PBE predicts that an isolated sheet of GeSSe (uniaxial strain εyy = -1.2%, y in-plane and ⊥ shortest lattice vector) has a lowest optical phonon frequency at Γ (imaginary shown as negative) of 121.3 cm⁻¹. HSE06@PBE predicts that ordered Ge0.75Si0.25O2 (space group No. 65) (biaxially strained by +1% in the (001) plane) has a calculated Eg (direct) of 4.038 eV. r2SCAN gives ordered Mg0.5Zn0.5Se (space group No. 186) (biaxially strained by +3.6% in the (0001) plane) a cell volume per atom of 25.5 A^3/atom. r2SCAN+rVV10 gives ordered SrZr0.5Ti0.5O3 (space group No. 38) (remark: doubtful: it includes the strain energy of another functional's geometry) an enthalpy of formation of -3.58 eV atom⁻¹. PBE predicts that ordered ZrCoSb0.75As0.25 (space group No. 215) has a lowest optical phonon frequency at Γ (imaginary shown as negative) of 98.32 cm⁻¹ and a linear birefringence (e-ray index minus o-ray index) of 0.000. HSE03 gives ordered Sn0.5Ge0.5 (space group No. 156) (biaxially strained by +2% in the (0001) plane) a calculated bandgap energy of 0.00 eV. r2SCAN predicts that Cr2N2NbW (space group No. 129) (biaxially strained by -1.5% in the (100) plane) has a density of states within about 0.4 eV of the Fermi energy of 0.380 states/eV per atom, a strain energy per atom of 8.565 meV/atom and an average in-plane stress (tensile positive) of -8.673 GPa. PET-MAD-S 1.6 (machine-learned potential) predicts that In2PSb (space group R3m) has a modulus of rigidity (Hill average) of 23.10 GPa, a Young's modulus E in the Hill approximation of 60.29 GPa, an elastic tensor component C11 of 84.56 GPa, an elastic tensor component C12 of 34.48 GPa, an elastic tensor component C13 of 32.02 GPa and an elastic tensor component C33 of 98.50 GPa. MACE-MPA-0 (machine-learned potential) gives AgLa5Pb3 (space group No. 193) (biaxially strained by +2.4% in the (10-10) plane) a cell volume per atom of 33.6 A^3/atom. SevenNet-0 (machine-learned potential) gives PtSb2Zn (space group No. 164) an elastic tensor component C44 of 10.45 GPa, a Poisson's ratio (Hill) of 0.414, a longitudinal wave speed cL in a polycrystal of 2.975 km/s, an aggregate shear-wave velocity VS of 1.140 km/s and a θD^el of 136.8 K. GFN1-xTB (tight binding) predicts that ordered Sn0.0625Ge0.5625Si0.375 (space group No. 156) (uniaxial [0001] strain of -0.5%) has a strain energy per atom of 0.220 meV/atom and a uniaxial stress (tension positive) of -0.606 GPa. CHGNet 0.3.0 (machine-learned potential) predicts that NaNO2 (sodium nitrite) (space group No. 44) (uniaxial [010] strain of +0.8%) (remark: doubtful: it relaxed to a cell whose proportions differ from the given one's by over 8%) has a strain energy per atom of 0.122 meV/atom and a uniaxial stress (tension positive) of 0.360 GPa. PBE predicts that an isolated sheet of ordered BiSbS1.5TeSe0.5 (remark: doubtful) has a CBM depth below vacuum of 4.29 eV. LDA gives CGeNbSn (space group No. 25) (remark: doubtful: it includes the strain energy of another functional's geometry) an enthalpy of formation of 0.58 eV atom⁻¹. PBEsol predicts that ordered AlP0.4As0.4Sb0.2 (space group No. 44) has a modulus of rigidity (Hill average) of 38.59 GPa, a Young's modulus E in the Hill approximation of 98.42 GPa, a Poisson's ratio (Hill) of 0.275, a hardness (Vickers, empirical estimate) of 5.827 GPa and a longitudinal wave speed cL in a polycrystal of 6.073 km/s. PBEsol gives CaP2Zn2 (space group No. 164) (biaxially strained by +0.75% in the (11-20) plane) a hole conductivity effective mass (directional harmonic mean) of 0.217 m_0, a strain energy per atom of 0.883 meV/atom and an average in-plane stress (tensile positive) of 1.177 GPa. MACE-MPA-0 (machine-learned potential) predicts that Fe4Co (space group Fmmm) (+2% uniaxial strain along [010], other dimensions held) has a strain energy per atom of 5.415 meV/atom and a uniaxial stress (tension positive) of 7.255 GPa. PBE gives a sheet of InTe a calculated Eg (direct) of 1.454 eV. r2SCAN predicts that Li3PS2Se2 (space group No. 42) (remark: without LO-TO splitting) has an ω_max(Γ) of 544 cm⁻¹. PBEsol predicts that Hf2Ge2TeO (space group P4mm) has a density of states within about 0.2 eV of the Fermi energy of 0.155 states/eV per atom. PET-MAD-S 1.6 (machine-learned potential) gives ClIO (space group No. 148) a cell volume per atom of 26.6 A^3/atom. LDA gives GeS3SeTi (space group No. 156) a density of states within about 0.2 eV of the Fermi energy of 0.144 states/eV per atom. PBE+U gives Mn3O6W (space group No. 2) a net spin moment of 0.00 μB/atom. PBE gives NiAg2O4 (space group I41/a) a density ρ of 6.664 g cm⁻³, a mean nearest-neighbor separation of 1.914 Å, an a-axis lattice constant of 5.499 Å, a unit cell dimension c of 11.16 Å and a mean Ag-site bond distance (CN = 4) of 2.085 Å.